Computed values

When a (11-20)-oriented surface of ordered AlP0.6As0.4 [No. 160] (thickness t = 5.9 Å) is calculated with PET-OMat-S+D3(BJ) (machine-learned potential), the surface energy σ is 1.09 J/m2.
When a (001)-oriented surface of zinc metaphosphate (ZnP2O6) [No. 15] (thickness t = 7.1 Å) is calculated with PET-OMat-S (machine-learned potential), the surface energy σ is 1.01 J/m2.
We ran SevenNet-0 (machine-learned potential) on the (100) surface of Hf3ZrN4 [Imm2] (4.8 Å film) and found that its surface energy σ is 2.11 J/m2.
We ran MACE-MPA-0 (machine-learned potential) on a (11-20)-oriented surface of Li1 Rh1 [No. 187] (thickness t = 3.9 Å) and found that its surface energy σ is 1.57 J/m2.